Relaxed structures from a DFT study of interstitial Ni in MgZn3Se4 (P-43m)

They can include metastable forms and reference structures, such as a clean host or a free molecule. Learned potentials proposed many of the starting structures, and made any amorphous part.

A periodic cell (Mg6NiSe24Zn18, charge +2, atomic moments summing to 1.8 μB), relaxed in r2SCAN:
49
Lattice="-5.7376 -5.7376 5.7376 -5.7376 5.7376 5.7376 -5.7376 0 -11.4751" pbc="T T T"
Se -7.205 1.437 -7.219
Zn -8.603 -2.775 -5.75
Mg -5.739 -0.008 -5.728
Zn -8.605 2.759 -5.745
Se -10.038 -4.291 -4.27
Se -7.184 -1.488 -4.267
Se -9.996 1.43 -4.263
Zn -11.362 2.943 -2.962
Zn -8.564 -0.025 -2.88
Zn -2.892 -0.003 -2.867
Zn -11.573 -2.786 -2.789
Zn -5.585 2.763 -2.774
Se -7.189 -4.257 -1.471
Se -9.961 -1.503 -1.505
Se -4.278 -1.454 -1.468
Se -12.937 1.426 -1.463
Se -7.204 1.492 -1.498
Se -15.695 -1.403 -1.399
Se -10.002 4.255 -1.447
Zn -8.569 -2.863 0.006
Mg -11.306 -0.007 -0.006
Mg -5.738 0.02 -0.004
Mg -0.171 -0.018 -0.003
Ni -14.349 0.106 0.027
Zn -8.576 2.865 0.012
Se -9.991 -4.267 1.432
Se -12.975 -1.416 1.397
Se -7.199 -1.451 1.462
Se -9.963 1.491 1.485
Se -4.265 1.488 1.49
Se -7.209 4.298 1.469
Zn -5.881 2.76 2.764
Zn -5.764 -2.873 2.854
Zn -8.578 0.005 2.861
Zn -2.9 -0.019 2.878
Zn -11.45 2.864 2.876
Zn -14.315 -0.017 2.978
Se -7.246 -4.251 4.246
Se -4.293 -1.483 4.258
Se -9.996 -1.437 4.262
Se -7.214 1.476 4.301
Zn -8.632 -2.875 5.718
Mg -11.477 0.004 5.731
Mg -5.737 -0.007 5.725
Zn -8.643 2.874 5.723
Se -7.214 -1.48 7.176
Se -10.029 1.483 7.194
Se -7.249 4.224 7.247
Zn -8.633 -0.008 8.477

A periodic cell (Mg6NiSe24Zn18, charge +4), relaxed in r2SCAN with forces of up to 0.11 eV/Å left:
49
Lattice="-5.7376 -5.7376 5.7376 -5.7376 5.7376 5.7376 -5.7376 0 -11.4751" pbc="T T T"
Se -7.28 -1.528 -9.922
Se -7.195 1.429 -7.216
Zn -8.64 -2.71 -5.702
Mg -5.753 0.007 -5.695
Zn -8.57 2.659 -5.723
Se -10.13 -4.199 -4.159
Se -7.182 -1.484 -4.246
Se -9.985 1.416 -4.235
Zn -11.17 3.148 -3.132
Zn -2.879 -0.004 -2.858
Zn -5.689 -2.843 -2.846
Zn -8.524 -0.026 -2.844
Zn -11.631 -2.682 -2.686
Zn -5.388 2.601 -2.594
Se -7.17 -4.218 -1.463
Se -9.939 -1.474 -1.471
Se -4.273 -1.422 -1.463
Se -7.201 1.522 -1.486
Se -9.997 4.285 -1.417
Se -13.134 1.286 -1.283
Se -15.489 -1.213 -1.203
Zn -8.542 -2.838 0.032
Mg -11.224 0.047 0.019
Mg -5.731 0.022 0.017
Mg -0.235 0.016 0.042
Zn -8.551 2.898 0.028
Ni -14.506 0.27 0.258
Se -13.114 -1.258 1.284
Se -9.961 -4.27 1.425
Se -7.195 -1.43 1.484
Se -9.932 1.539 1.513
Se -4.236 1.506 1.5
Se -7.191 4.327 1.473
Zn -6.058 2.577 2.588
Zn -5.783 -2.843 2.874
Zn -8.575 0.01 2.869
Zn -2.929 -0.007 2.918
Zn -14.318 0.038 3.054
Se -7.247 -4.237 4.249
Se -4.309 -1.472 4.281
Se -9.975 -1.415 4.287
Se -7.229 1.488 4.33
Zn -8.602 -2.849 5.729
Mg -11.472 0.025 5.726
Mg -5.739 0.013 5.73
Zn -8.671 2.897 5.706
Se -7.203 -1.458 7.189
Se -10.055 1.526 7.196
Zn -8.64 0.031 8.371

A periodic cell (Mg6NiSe24Zn18, charge +4, atomic moments summing to 1.7 μB), relaxed in r2SCAN with forces of up to 0.11 eV/Å left:
49
Lattice="-5.7376 -5.7376 5.7376 -5.7376 5.7376 5.7376 -5.7376 0 -11.4751" pbc="T T T"
Se -7.21 1.441 -7.205
Zn -8.616 -2.673 -5.712
Mg -5.729 0.017 -5.704
Zn -8.604 2.703 -5.707
Se -9.955 -4.28 -4.285
Se -7.174 -1.446 -4.23
Se -10.011 1.436 -4.228
Zn -11.332 3.026 -2.999
Zn -8.559 0.007 -2.848
Zn -2.901 0.032 -2.828
Zn -11.632 -2.709 -2.705
Zn -5.489 2.688 -2.649
Se -9.946 -1.499 -1.496
Se -4.276 -1.444 -1.455
Se -7.218 1.522 -1.466
Se -7.169 -4.235 -1.448
Se -12.982 1.463 -1.389
Se -10.017 4.28 -1.435
Se -15.604 -1.314 -1.3
Zn -8.548 -2.836 0.024
Mg -11.272 0.012 0
Mg -5.731 0.036 0.012
Mg -0.189 0.027 0.049
Zn -8.602 2.91 0.019
Ni -14.303 0.114 0.063
Se -9.972 -4.24 1.444
Se -13.021 -1.361 1.403
Se -1.532 -1.493 1.529
Se -7.192 -1.437 1.486
Se -9.956 1.508 1.501
Se -4.269 1.525 1.513
Se -7.243 4.336 1.484
Zn -6.039 2.66 2.648
Zn -5.776 -2.849 2.88
Zn -8.582 0.009 2.872
Zn -2.92 0.011 2.885
Zn -11.437 2.877 2.89
Zn -14.33 0.03 3.052
Se -7.251 -4.219 4.279
Se -9.984 -1.415 4.289
Se -4.298 -1.445 4.267
Se -7.242 1.486 4.328
Mg -5.741 0.014 5.739
Zn -8.658 2.897 5.747
Zn -8.63 -2.833 5.754
Mg -11.465 0.024 5.763
Se -7.202 -1.459 7.199
Se -10.03 1.506 7.238
Zn -8.6 0.032 8.473

A periodic cell (Mg6NiSe24Zn18, charge +4, atomic moments summing to 3.1 μB), relaxed in r2SCAN:
49
Lattice="-5.7376 -5.7376 5.7376 -5.7376 5.7376 5.7376 -5.7376 0 -11.4751" pbc="T T T"
Se -7.198 1.42 -7.234
Zn -8.602 -2.708 -5.744
Mg -5.737 -0.003 -5.722
Zn -8.602 2.711 -5.743
Se -9.948 -4.341 -4.329
Se -7.178 -1.468 -4.253
Se -10.011 1.422 -4.249
Zn -11.33 2.992 -3
Zn -8.565 -0.023 -2.871
Zn -2.892 -0.003 -2.875
Zn -11.615 -2.747 -2.746
Zn -5.589 2.745 -2.741
Se -7.187 -4.244 -1.455
Se -9.947 -1.528 -1.51
Se -4.28 -1.448 -1.473
Se -7.228 1.502 -1.488
Se -15.679 -1.405 -1.394
Se -12.994 1.396 -1.412
Se -10.007 4.247 -1.433
Zn -8.556 -2.871 0.04
Ni -14.342 0.027 -0.007
Mg -11.277 -0.014 0.001
Mg -5.738 0.026 -0.003
Mg -0.196 -0.01 -0.003
Zn -8.57 2.869 0.033
Se -10.005 -4.253 1.444
Se -13.009 -1.406 1.391
Se -7.2 -1.452 1.475
Se -9.96 1.499 1.498
Se -4.247 1.501 1.482
Se -7.212 4.308 1.473
Zn -5.883 2.743 2.732
Zn -5.739 -2.873 2.865
Zn -8.584 -0.001 2.862
Zn -2.906 -0.019 2.866
Zn -11.466 2.862 2.861
Zn -14.32 -0.008 3.023
Se -7.254 -4.24 4.23
Se -4.295 -1.467 4.25
Se -10.003 -1.428 4.259
Se -7.212 1.489 4.286
Zn -8.642 -2.871 5.692
Mg -11.469 0.012 5.737
Mg -5.741 -0.002 5.712
Zn -8.654 2.867 5.691
Se -7.206 -1.495 7.163
Se -10.018 1.492 7.195
Se -7.266 4.209 7.246
Zn -8.617 -0.01 8.449

A periodic cell (Mg6NiSe24Zn18), relaxed in r2SCAN:
49
Lattice="-5.7376 -5.7376 5.7376 -5.7376 5.7376 5.7376 -5.7376 0 -11.4751" pbc="T T T"
Se -7.21 1.447 -7.215
Zn -8.592 -2.889 -5.812
Mg -5.705 -0.004 -5.774
Zn -8.605 2.829 -5.752
Mg -11.467 -0.012 -5.736
Se -10.084 -4.253 -4.255
Se -7.214 -1.393 -4.266
Se -10.009 1.462 -4.275
Ni -7.983 -3.483 -3.491
Zn -2.855 -0.015 -2.878
Zn -5.728 2.834 -2.87
Zn -11.469 2.872 -2.905
Zn -11.501 -2.831 -2.83
Zn -8.644 0.005 -2.831
Se -15.725 -1.484 -1.482
Se -4.262 -1.473 -1.473
Se -12.94 1.461 -1.535
Se -7.199 1.462 -1.466
Se -9.991 4.252 -1.484
Se -7.229 -4.258 -1.391
Se -10.065 -1.417 -1.411
Zn -8.65 -2.833 0.027
Mg -5.736 -0.01 -0.007
Zn -8.572 2.871 -0.005
Mg -11.547 0.084 0.073
Se -10.006 -4.291 1.472
Se -12.933 -1.53 1.454
Se -7.188 -1.475 1.47
Se -9.941 1.461 1.47
Se -4.269 1.457 1.461
Se -7.18 4.272 1.463
Zn -14.324 -0.068 2.841
Zn -5.733 -2.889 2.865
Zn -8.567 -0.015 2.875
Zn -2.867 -0.014 2.853
Zn -11.406 2.843 2.853
Zn -5.731 2.854 2.865
Se -7.199 -4.283 4.26
Se -9.99 -1.487 4.251
Se -4.269 -1.475 4.26
Se -7.19 1.464 4.276
Zn -8.603 -2.895 5.729
Mg -11.442 -0.027 5.715
Zn -8.602 2.859 5.732
Mg -5.722 5.713 5.702
Se -7.212 -1.477 7.185
Se -10.01 1.464 7.189
Se -7.201 4.274 7.184
Zn -8.611 -0.014 8.569

A periodic cell (Mg6NiSe24Zn18, charge -2), relaxed in r2SCAN:
49
Lattice="-5.7376 -5.7376 5.7376 -5.7376 5.7376 5.7376 -5.7376 0 -11.4751" pbc="T T T"
Se -9.939 -1.552 -7.173
Se -7.259 1.419 -7.225
Zn -8.394 -3.073 -5.817
Zn -8.636 2.756 -5.756
Mg -11.433 -5.639 -5.682
Mg -11.429 -0.08 -5.705
Mg -5.794 -0.01 -5.694
Se -10.057 1.474 -4.264
Se -4.249 1.409 -4.24
Se -10.208 -4.109 -4.13
Se -7.328 -1.259 -4.132
Ni -7.81 -3.659 -3.671
Zn -2.849 -0.035 -2.857
Zn -5.725 2.738 -2.866
Zn -11.45 2.956 -2.936
Zn -11.551 -2.717 -2.714
Zn -8.757 0.038 -2.698
Se -12.875 1.397 -1.767
Se -4.283 -1.519 -1.519
Se -9.986 4.32 -1.484
Se -15.736 -1.43 -1.443
Se -7.195 1.478 -1.396
Se -7.36 -4.103 -1.294
Se -10.234 -1.268 -1.248
Mg -5.748 -0.061 -0.009
Zn -8.545 2.945 -0.011
Zn -8.773 -2.712 0.065
Mg -12.079 0.602 0.596
Se -12.911 -1.731 1.428
Se -1.485 -1.418 1.415
Se -9.744 1.428 1.443
Se -7.171 -1.478 1.537
Se -4.297 1.451 1.458
Se -7.135 4.308 1.484
Zn -14.214 -0.057 2.706
Zn -11.415 2.726 2.692
Zn -5.71 -2.878 2.89
Zn -8.504 -0.01 2.928
Zn -2.905 -0.037 2.861
Zn -5.712 2.884 2.894
Se -10.043 -1.451 4.248
Se -7.211 -4.276 4.265
Se -7.13 1.465 4.33
Zn -8.649 -2.885 5.701
Mg -11.549 0.085 5.656
Zn -8.594 2.887 5.71
Se -10.041 1.493 7.144
Se -7.284 -1.489 7.156
Zn -8.663 -0.008 8.491

A periodic cell (Mg6NiSe24Zn18, charge -2, atomic moments summing to 1.1 μB), relaxed in r2SCAN:
49
Lattice="-5.7376 -5.7376 5.7376 -5.7376 5.7376 5.7376 -5.7376 0 -11.4751" pbc="T T T"
Se -7.177 1.364 -7.257
Mg -5.626 -0.062 -5.833
Zn -8.6 -2.64 -5.744
Zn -8.602 2.65 -5.741
Se -4.143 1.327 -4.283
Se -10.191 -4.006 -4.23
Se -7.151 -1.367 -4.24
Se -10.036 1.372 -4.227
Zn -11.286 3.086 -2.951
Zn -11.64 -2.68 -2.79
Zn -2.754 -0.072 -2.834
Zn -8.647 -0.043 -2.795
Zn -5.666 2.594 -2.839
Zn -14.616 0.145 -2.373
Se -9.763 4.432 -1.624
Se -7.175 -4.259 -1.499
Se -4.228 -1.511 -1.479
Se -12.749 1.75 -1.529
Se -10.085 -1.407 -1.353
Se -7.222 1.373 -1.384
Mg -16.941 0.039 -0.11
Zn -8.646 2.906 -0.063
Zn -8.629 -2.893 -0.04
Mg -5.741 -0.121 -0.001
Ni -14.339 0.765 -0.023
Mg -11.753 0.047 0.096
Se -12.804 -1.86 1.446
Se -4.263 1.374 1.388
Se -10.037 1.465 1.421
Se -7.248 -1.514 1.481
Se -7.161 4.178 1.47
Zn -14.005 0.206 2.33
Zn -8.727 -0.076 2.83
Zn -2.828 -0.05 2.782
Zn -5.824 2.594 2.84
Zn -11.465 2.86 2.844
Zn -5.742 -2.88 2.892
Se -4.323 -1.365 4.237
Se -7.179 -4.268 4.313
Se -10.06 -1.562 4.266
Se -7.342 1.324 4.285
Se -4.407 3.872 4.285
Mg -11.475 -0.012 5.739
Zn -8.582 -2.84 5.799
Mg -5.846 -0.056 5.827
Zn -8.597 2.834 5.781
Se -7.128 4.325 7.081
Se -10.033 1.465 7.245
Se -7.433 -1.326 7.358

A periodic cell (Mg6NiSe24Zn18, charge -1, atomic moments summing to 0.5 μB), relaxed in r2SCAN:
49
Lattice="-5.7376 -5.7376 5.7376 -5.7376 5.7376 5.7376 -5.7376 0 -11.4751" pbc="T T T"
Se -9.964 -1.515 -7.223
Se -7.213 1.422 -7.231
Zn -8.503 -2.971 -5.836
Zn -8.605 2.776 -5.769
Mg -11.437 -0.054 -5.738
Mg -5.754 -0.022 -5.726
Se -10.016 1.445 -4.282
Se -10.122 -4.195 -4.194
Se -7.279 -1.348 -4.197
Ni -7.808 -3.67 -3.676
Zn -2.837 -0.039 -2.891
Zn -5.705 2.762 -2.877
Zn -11.438 2.895 -2.941
Zn -11.487 -2.768 -2.754
Zn -8.724 -0.013 -2.741
Se -12.92 1.441 -1.682
Se -15.713 -1.47 -1.476
Se -4.258 -1.498 -1.509
Se -9.995 4.268 -1.479
Se -7.292 -4.19 -1.362
Se -7.186 1.446 -1.444
Se -10.199 -1.303 -1.286
Zn -8.729 -2.755 0.006
Mg -17.163 0.032 -0.004
Mg -5.727 -0.044 -0.012
Zn -8.542 2.895 -0.029
Mg -11.981 0.51 0.505
Se -4.264 1.45 1.448
Se -9.978 -4.32 1.463
Se -12.931 -1.663 1.459
Se -7.17 -1.497 1.483
Se -9.803 1.449 1.464
Se -7.142 4.278 1.451
Zn -14.275 -0.092 2.793
Zn -2.857 -0.031 2.836
Zn -11.389 2.783 2.772
Zn -5.707 -2.902 2.852
Zn -8.517 -0.039 2.89
Zn -5.712 2.864 2.865
Se -7.192 -4.291 4.245
Se -10.004 -1.484 4.236
Se -7.15 1.457 4.289
Zn -8.604 -2.893 5.703
Mg -11.484 0.025 5.665
Zn -8.587 2.87 5.707
Se -10.005 1.461 7.148
Se -7.189 4.285 7.149
Se -7.218 -1.503 7.161
Zn -8.617 -0.039 8.507

A periodic cell (Mg6NiSe24Zn18, charge +1, atomic moments summing to 0.9 μB), relaxed in r2SCAN:
49
Lattice="-5.7376 -5.7376 5.7376 -5.7376 5.7376 5.7376 -5.7376 0 -11.4751" pbc="T T T"
Se -7.217 1.44 -7.196
Zn -8.585 -2.836 -5.887
Mg -5.68 0.014 -5.777
Zn -8.61 2.852 -5.748
Se -10.086 -4.275 -4.26
Se -7.215 -1.412 -4.259
Se -10.01 1.465 -4.283
Ni -8.114 -3.434 -3.424
Zn -2.842 -0.006 -2.873
Zn -11.485 2.855 -2.911
Zn -5.729 2.852 -2.862
Zn -11.544 -2.835 -2.824
Zn -8.656 0.047 -2.82
Se -4.243 -1.463 -1.467
Se -12.935 1.455 -1.506
Se -7.195 1.466 -1.463
Se -10.017 4.214 -1.461
Se -7.207 -4.267 -1.413
Se -10.031 -1.462 -1.444
Mg -11.5 0.027 0.023
Mg -5.729 -0.009 -0.003
Zn -8.566 2.865 0.01
Zn -8.646 -2.836 0.059
Se -10.006 -4.287 1.483
Se -12.925 -1.508 1.454
Se -7.196 -1.467 1.467
Se -9.968 1.453 1.458
Se -4.261 1.463 1.454
Se -7.187 4.28 1.457
Zn -5.74 -2.882 2.847
Zn -2.87 -0.004 2.842
Zn -14.318 -0.161 2.899
Zn -8.574 -0.011 2.879
Zn -11.344 2.865 2.852
Zn -5.73 2.854 2.85
Se -9.983 -1.487 4.243
Se -4.288 -1.457 4.239
Se -7.192 -4.268 4.26
Se -7.193 1.472 4.263
Zn -8.601 -2.882 5.729
Mg -11.395 -0.046 5.745
Mg -5.745 -0.005 5.735
Zn -8.588 2.86 5.73
Mg -5.753 5.673 5.662
Se -7.214 -1.474 7.193
Se -9.994 1.476 7.196
Se -7.199 4.272 7.195
Zn -8.614 -0.013 8.576
Se -9.982 -1.491 9.98

A periodic cell (Mg6NiSe24Zn18, charge +3, atomic moments summing to 2.4 μB), relaxed in r2SCAN:
49
Lattice="-5.7376 -5.7376 5.7376 -5.7376 5.7376 5.7376 -5.7376 0 -11.4751" pbc="T T T"
Se -7.2 1.421 -7.23
Zn -8.606 -2.701 -5.741
Mg -5.731 0.003 -5.718
Zn -8.604 2.71 -5.745
Se -9.95 -4.338 -4.337
Se -7.173 -1.471 -4.259
Se -10.008 1.424 -4.254
Zn -11.323 3.009 -3.011
Zn -8.547 -0.007 -2.876
Zn -2.892 -0.007 -2.862
Zn -11.619 -2.734 -2.736
Zn -5.537 2.716 -2.712
Se -7.177 -4.248 -1.461
Se -9.941 -1.514 -1.521
Se -4.279 -1.452 -1.472
Se -7.211 1.5 -1.485
Se -15.682 -1.405 -1.398
Se -12.997 1.403 -1.404
Se -10.004 4.257 -1.438
Zn -8.558 -2.864 0.023
Ni -14.342 0.007 -0.006
Mg -11.277 -0.011 -0.009
Mg -5.739 0.012 -0.004
Mg -0.198 -0.009 0.005
Zn -8.582 2.865 0.023
Se -9.985 -4.262 1.436
Se -13.007 -1.407 1.394
Se -7.196 -1.452 1.467
Se -1.532 -1.521 1.511
Se -9.966 1.489 1.49
Se -4.259 1.493 1.478
Se -7.217 4.303 1.467
Zn -5.93 2.71 2.703
Zn -5.767 -2.87 2.855
Zn -8.581 -0.006 2.857
Zn -2.917 -0.013 2.868
Zn -11.446 2.866 2.875
Zn -14.326 0.014 3.024
Se -7.247 -4.247 4.242
Se -4.3 -1.47 4.252
Se -9.993 -1.431 4.268
Se -7.224 1.476 4.295
Zn -8.631 -2.872 5.71
Mg -11.476 0.001 5.736
Mg -5.744 0.002 5.714
Zn -8.655 2.869 5.706
Se -7.208 -1.482 7.173
Se -10.034 1.489 7.195
Zn -8.618 0.018 8.447

A periodic cell (Mg6NiSe24Zn18, charge +1, atomic moments summing to 0.9 μB), relaxed in r2SCAN:
49
Lattice="-5.7376 -5.7376 5.7376 -5.7376 5.7376 5.7376 -5.7376 0 -11.4751" pbc="T T T"
Mg -5.778 0.02 -11.413
Se -7.232 1.333 -7.177
Zn -8.606 -2.885 -5.716
Mg -11.453 0.02 -5.748
Mg -5.681 -0.062 -5.644
Zn -8.668 2.882 -5.572
Se -9.984 -4.308 -4.245
Se -7.219 -1.501 -4.243
Se -10.033 1.425 -4.211
Zn -11.363 -2.872 -2.864
Zn -2.897 -0.061 -2.856
Zn -8.58 -0.032 -2.837
Zn -5.761 2.824 -2.834
Zn -11.489 2.859 -2.84
Ni -13.852 -2.492 -2.339
Se -4.296 -1.513 -1.463
Se -7.219 -4.293 -1.425
Se -9.993 -1.483 -1.436
Se -7.222 1.44 -1.441
Se -12.948 1.453 -1.443
Se -10.022 4.243 -1.449
Zn -8.604 -2.895 0.038
Mg -5.767 -0.057 0.004
Mg -11.496 -0.04 0.017
Zn -8.644 2.819 0.015
Se -10.007 -4.279 1.508
Se -12.952 -1.486 1.516
Se -7.224 -1.496 1.5
Se -10.033 1.43 1.486
Se -4.289 1.413 1.481
Se -7.247 4.224 1.472
Zn -5.84 2.774 2.838
Zn -5.777 -2.905 2.888
Zn -8.649 -0.052 2.876
Zn -2.922 -0.128 2.852
Zn -14.333 -0.028 2.936
Zn -11.497 2.817 2.89
Se -7.224 -4.328 4.27
Se -10.039 -1.508 4.285
Se -4.307 -1.53 4.303
Se -7.253 1.41 4.288
Se -4.358 4.225 4.266
Zn -8.662 -2.952 5.683
Zn -8.643 2.832 5.732
Mg -11.499 -0.048 5.762
Se -7.241 -1.502 7.165
Se -10.045 1.453 7.215
Se -7.216 4.207 7.199
Zn -8.614 0.083 8.612

A periodic cell (Mg6NiSe24Zn18, charge +1, atomic moments summing to 0.9 μB), relaxed in r2SCAN:
49
Lattice="-5.7376 -5.7376 5.7376 -5.7376 5.7376 5.7376 -5.7376 0 -11.4751" pbc="T T T"
Se -7.225 -1.477 -9.986
Zn -8.614 -0.013 -8.596
Se -9.994 -1.506 -7.204
Se -7.242 1.46 -7.179
Mg -5.763 -0.006 -5.723
Zn -8.625 2.891 -5.734
Zn -8.686 -2.851 -5.639
Se -7.216 -1.485 -4.252
Se -10.011 1.464 -4.272
Se -10.035 -4.309 -4.242
Se -4.331 1.461 -4.221
Zn -8.573 0.028 -2.878
Zn -2.901 -0.026 -2.852
Zn -11.448 2.902 -2.883
Zn -11.496 -2.963 -2.838
Zn -5.75 -2.855 -2.822
Zn -5.781 2.884 -2.832
Ni -11.953 -0.449 -2.561
Se -10.027 -1.418 -1.46
Se -12.917 1.471 -1.461
Se -7.257 -4.234 -1.44
Se -4.285 -1.469 -1.43
Se -7.222 1.469 -1.437
Se -10.024 4.264 -1.434
Mg -5.766 -0.012 0.024
Mg -0.053 -0.004 0.01
Zn -8.62 2.863 0.021
Zn -8.606 -2.932 0.128
Mg -11.485 0.021 0.15
Se -12.99 -1.47 1.508
Se -7.238 -1.461 1.506
Se -10.006 1.498 1.531
Se -4.308 1.454 1.509
Se -7.239 4.273 1.481
Zn -5.762 -2.874 2.88
Zn -14.364 -0.011 2.928
Zn -8.619 0.009 2.909
Zn -5.78 2.883 2.873
Se -7.239 -4.27 4.269
Se -10.054 -1.442 4.285
Se -7.217 1.479 4.282
Se -4.312 4.263 4.292
Zn -8.758 -2.97 5.66
Mg -5.715 0.011 5.689
Mg -11.528 0.017 5.758
Zn -8.613 2.864 5.753
Se -7.241 -1.489 7.113
Se -10.035 1.475 7.211
Zn -8.731 -0.001 8.634

A periodic cell (Mg6NiSe24Zn18), relaxed in r2SCAN with forces of up to 0.14 eV/Å left:
49
Lattice="-5.7376 -5.7376 5.7376 -5.7376 5.7376 5.7376 -5.7376 0 -11.4751" pbc="T T T"
Se -9.989 -1.477 -7.204
Se -7.221 1.456 -7.215
Mg -5.723 0.021 -5.751
Zn -8.633 2.839 -5.755
Zn -8.618 -2.833 -5.699
Mg -11.462 -0.013 -5.736
Se -7.18 -1.442 -4.272
Se -10.017 1.462 -4.258
Se -12.94 4.242 -4.27
Se -10.14 -4.241 -4.244
Zn -8.576 0.02 -2.88
Zn -2.874 -0.009 -2.875
Zn -11.454 2.885 -2.854
Zn -11.521 -2.784 -2.781
Se -9.957 -1.452 -1.459
Se -4.267 -1.479 -1.474
Se -12.946 1.397 -1.473
Se -7.189 1.502 -1.491
Se -9.983 4.284 -1.469
Se -7.188 -4.257 -1.449
Zn -8.578 -2.869 0.021
Mg -11.396 0.02 0.012
Mg -5.74 0.002 -0.028
Zn -8.585 2.879 -0.002
Ni -13.993 0.54 0.526
Se -12.95 -1.465 1.389
Se -10.001 -4.256 1.466
Se -7.178 -1.463 1.474
Se -9.959 1.485 1.483
Se -4.27 1.452 1.452
Se -7.199 4.275 1.464
Zn -2.865 -0.016 2.845
Zn -5.726 -2.886 2.876
Zn -11.441 -2.835 2.868
Zn -8.574 -0.002 2.872
Zn -14.348 0.05 2.891
Zn -5.744 2.845 2.85
Zn -11.475 2.858 2.853
Se -4.281 4.242 4.246
Se -7.202 -4.287 4.257
Se -9.988 -1.454 4.274
Se -7.192 1.46 4.278
Zn -8.598 -2.902 5.726
Mg -11.468 0.004 5.741
Zn -8.607 2.852 5.735
Mg -5.731 5.709 5.723
Se -7.211 -1.48 7.186
Se -10.003 1.465 7.206
Zn -8.614 -0.029 8.588

A periodic cell (Mg6NiSe24Zn18, charge +1, atomic moments summing to 0.9 μB), relaxed in r2SCAN:
49
Lattice="-5.7376 -5.7376 5.7376 -5.7376 5.7376 5.7376 -5.7376 0 -11.4751" pbc="T T T"
Zn -8.576 -0.006 -8.613
Se -9.982 -1.468 -7.229
Se -7.193 1.504 -7.248
Zn -8.567 -2.843 -5.755
Mg -5.736 0.01 -5.777
Zn -8.579 2.892 -5.761
Mg -11.346 0.028 -5.736
Se -9.976 -4.265 -4.317
Se -7.183 -1.452 -4.283
Se -9.956 1.509 -4.27
Se -12.931 4.271 -4.274
Zn -5.822 2.773 -2.998
Zn -11.37 -2.923 -2.858
Zn -8.585 0 -2.894
Zn -2.888 -0.015 -2.866
Zn -11.457 2.876 -2.881
Zn -14.366 0.035 -2.838
Se -7.221 -4.265 -1.494
Se -4.277 -1.477 -1.478
Se -9.995 -1.449 -1.496
Se -12.931 1.486 -1.488
Se -7.206 1.469 -1.48
Se -9.997 4.274 -1.485
Zn -8.613 -2.872 -0.039
Mg -11.468 0.012 -0.031
Mg -5.744 -0.003 -0.026
Zn -8.613 2.867 -0.026
Se -9.991 -4.278 1.439
Se -7.218 -1.473 1.436
Se -12.934 -1.443 1.439
Se -10.014 1.48 1.447
Se -4.264 1.443 1.459
Se -7.232 4.239 1.49
Zn -8.6 0.013 2.761
Zn -5.663 2.905 2.801
Zn -5.767 -2.834 2.881
Zn -14.344 -0.007 2.854
Zn -11.48 2.863 2.859
Se -7.207 -4.28 4.247
Se -10.122 -1.473 4.251
Se -7.218 1.482 4.31
Se -4.272 4.269 4.265
Ni -8.323 -0.432 5.279
Mg -5.742 -5.736 5.729
Zn -8.596 -2.955 5.723
Mg -11.553 0.024 5.77
Zn -8.643 2.908 5.776
Se -7.214 -1.417 7.19
Se -10.04 1.479 7.219

A periodic cell (Mg6NiSe24Zn18, charge +1, atomic moments summing to 0.9 μB), relaxed in r2SCAN with forces of up to 0.19 eV/Å left:
49
Lattice="-5.7376 -5.7376 5.7376 -5.7376 5.7376 5.7376 -5.7376 0 -11.4751" pbc="T T T"
Mg -5.755 0.014 -11.45
Se -7.232 -1.431 -9.968
Zn -8.613 0.027 -8.55
Se -7.203 1.494 -7.18
Zn -8.743 -2.955 -5.795
Mg -5.685 0.04 -5.773
Zn -8.596 2.887 -5.722
Se -7.22 -1.463 -4.362
Se -12.953 -1.439 -4.25
Se -10.032 1.516 -4.262
Se -10.034 -4.268 -4.218
Zn -11.506 -2.839 -2.852
Zn -14.357 0.004 -2.852
Zn -2.834 0.058 -2.882
Zn -8.727 0.056 -2.845
Zn -11.504 2.897 -2.848
Ni -6.264 -0.503 -2.496
Se -7.22 -4.265 -1.452
Se -10.026 -1.445 -1.455
Se -4.275 -1.396 -1.465
Se -12.964 1.491 -1.461
Se -7.143 1.499 -1.468
Se -9.981 4.25 -1.465
Se -15.739 -1.438 -1.425
Zn -8.584 -2.811 -0.012
Mg -11.504 0.021 0.003
Zn -8.646 2.915 0.086
Mg -5.715 0.058 0.151
Se -9.973 -4.228 1.45
Se -12.938 -1.452 1.481
Se -7.221 -1.437 1.505
Se -9.999 1.45 1.482
Se -4.25 1.528 1.545
Se -7.195 4.285 1.488
Zn -11.412 -2.807 2.838
Zn -5.767 -2.835 2.907
Zn -14.337 -0.006 2.877
Zn -8.602 0.012 2.928
Zn -11.464 2.772 2.888
Zn -5.733 2.919 2.922
Se -7.213 -4.242 4.301
Se -9.998 -1.451 4.299
Se -4.303 -1.429 4.297
Se -7.239 1.533 4.299
Zn -8.607 -2.849 5.769
Mg -11.475 0.014 5.751
Mg -5.774 0.043 5.76
Zn -8.602 2.838 5.861
Se -10.05 1.486 7.256

A periodic cell (Mg6NiSe24Zn18), relaxed in r2SCAN with forces of up to 0.14 eV/Å left:
49
Lattice="-5.7376 -5.7376 5.7376 -5.7376 5.7376 5.7376 -5.7376 0 -11.4751" pbc="T T T"
Se -7.205 1.467 -7.233
Se -10.012 4.287 -7.123
Zn -8.59 -2.811 -5.787
Mg -5.759 -0.007 -5.752
Zn -8.588 2.839 -5.73
Se -10.02 -4.361 -4.277
Se -7.228 -1.466 -4.276
Se -10.003 1.46 -4.274
Zn -11.436 2.964 -2.973
Zn -11.493 -2.855 -2.901
Zn -8.626 -0.011 -2.854
Zn -2.908 -0.007 -2.886
Zn -5.733 2.845 -2.861
Se -7.219 -4.271 -1.484
Se -10.021 -1.493 -1.476
Se -4.308 -1.46 -1.484
Se -12.809 1.494 -1.517
Se -7.213 1.453 -1.464
Se -10.008 4.258 -1.454
Ni -14.716 0.621 -0.552
Zn -8.611 -2.884 -0.007
Mg -11.494 -0.027 0.004
Mg -5.751 0.003 0.018
Mg -0.115 0.016 -0.013
Zn -8.618 2.837 0.003
Se -10.026 -4.278 1.447
Se -12.935 -1.5 1.481
Se -7.214 -1.482 1.466
Se -1.542 -1.461 1.451
Se -10.018 1.449 1.468
Se -4.294 1.5 1.479
Se -7.23 4.279 1.458
Zn -11.492 2.855 2.846
Zn -5.735 -2.884 2.876
Zn -14.338 -0.04 2.879
Zn -8.608 -0.009 2.862
Zn -2.908 0.021 2.873
Zn -5.765 2.902 2.866
Se -7.264 -4.25 4.242
Se -10.025 -1.458 4.263
Se -4.308 -1.432 4.265
Se -7.219 1.485 4.261
Zn -8.642 -2.861 5.727
Mg -11.502 0.003 5.721
Mg -5.771 0.022 5.747
Zn -8.652 2.86 5.705
Se -7.241 -1.464 7.197
Se -10.036 1.469 7.178
Zn -8.611 0.036 8.576
